Computed values

RPBE//rev-vdW-DF2 predicts that the reaction MoO2(acac)2* + O* → MoO2(CH3C(O)CHC(CH2)O)(acac)* + OH* on Mo(111) (acac: acetylacetonate) (remark: this method puts whole depositions too far uphill) has an energy change of the surface reaction, each species adsorbed on its own of -0.37 eV.
rev-vdW-DF2 predicts that the reaction CCC* → C2* + C* on Si-terminated tetragonal MoSi2(112) (remark: not checked against measurements; the surface itself rearranges) has an energy change of the surface reaction, each species adsorbed on its own of 1.12 eV.